Compound	Case	Theory	Adsorbate net charge from Bader charge analysis [e]	Work function shift upon adsorption [eV]	Maximum harmonic vibrational wavenumber of the adsorbate [1/cm]
CH3CHOH on the methylcyclopentadienyl-modified Rh(111) slab (initial MeCp surface density 1.9 per nm²)	1.57 nm² cell	rev-vdW-DF2	-0.14	-0.03	3336
HCO adsorbed on C6H6-precovered Mo(321) with 1.2 C6H6 per nm²	1.67 nm² cell	rev-vdW-DF2	-1.20	0.03	2919
CH3CH2O on the methylcyclopentadienyl-modified Ru(0001) slab (initial MeCp surface density 1.9 per nm²)	1.59 nm² cell	rev-vdW-DF2	-0.53	-0.17	2996